DFT results

| compound | space group | method | result |
|---|---|---|---|
| NpKH₂F₈ | P-1 | r2SCAN+rVV10 shifted to the HSE06 gap | direct absorption edge (α = 1 μm⁻¹) 6.20 eV; computed optical absorption onset relative to Eg 2.54 eV; direct absorption edge (α = 10 μm⁻¹) 6.41 eV; direct absorption coefficient at 589 nm 0.00 per μm; ideal solar conversion efficiency of a 0.5 micron thick PV cell without phonon-assisted absorption 0.1 % |
| Li2SrNpCl8 | P2/m | r2SCAN+U | net magnetization 0.2 Bohr magnetons per atom |